{"formula": "zinc-blende GeSi", "case": "substitutional vanadium impurity at the Ge site", "xc": "DD-RSH-CAM", "distance from the V atom to its nearest neighbour, Si (charge 0) [Å]": 2.47, "displacement of the V atom from the lattice site (charge 0) [Å]": 0.30, "distance from the V atom to its nearest neighbour, Si (charge -1) [Å]": 2.42, "displacement of the V atom from the lattice site (charge -1) [Å]": 0.14}